a-HfO2 slab with 6.7 OH per nm² following Mo(CO)6 → Mo(CO)5(ads) + CO(g), H2 adsorbed, cell footprint 1.19 nm²; rev-vdW-DF2//r²SCAN+rVV10 (remark: not checked against measurements; one patch of a glass that a learned potential made); non-dissociative adsorption energy (negative if bound) -0.10 eV
the aqueous reaction CH3C(O)OOH + GeH2F(SiH3) → CH3COOH + GeHF(OH)(SiH3), undissociated molecules at 1 mol/L in pure water, no explicit solvent; ωB97M-V/C-PCM//B3LYP-D4 (remark: checked against only a few measurements); Gibbs free energy of reaction at 25 °C -374.1 kJ mol⁻¹
amorphous mixed oxide of indium, gallium and zinc in the atomic proportions 1:1:2, Ga atom (neighbours O at 1.88, 1.89, 1.91 and 2.00 Å; nearest metal Zn at 2.77 Å; 1.77 Å from the defect) with the most spin in its sphere at an O vacancy (charge +1; the missing O was bonded to 2 In and 1 Ga; nearest metals Ga at 1.8 Å, In at 2.2 Å, In at 2.2 Å, Ga at 3.3 Å and Ga at 3.5 Å); DFT (r2SCAN) (remark: not checked against measurements; a learned potential made the glass; it may ionize in a larger cell; this method's Ga and In couplings were 30 to 70% too small in two measured radicals; the isotropic part lacks core polarization; this form is never the stable one in HSE06); ⁶⁹Ga isotropic hyperfine coupling constant 725 MHz; smallest-magnitude principal value of the ⁶⁹Ga hyperfine tensor 690 MHz; gallium-69 principal hyperfine parameter A of intermediate magnitude 691 MHz; largest-magnitude ⁶⁹Ga A-tensor principal component 792 MHz
gas-phase OAc fragmenting into CH3CO and atomic oxygen, parent molecule: the neutral radical of the acetato ligand; PBE0-D3(BJ)//ωB97X-D3(BJ) (remark: not checked against measurements); BDE at 0 K 4.50 eV